DFT results

* orthorhombic ZrNiSi(1 0 0) surface (Imm2, no. 44), slab thickness = 7.8 Å: MS1 near-Fermi-level density of states (DOS, window half-width ≈ 0.2 eV) 0.733 states/eV per atom
* TaNi2Te3 (P21/m), sheet, 1 layer: r2SCAN+D3(BJ) work function φ 4.63 eV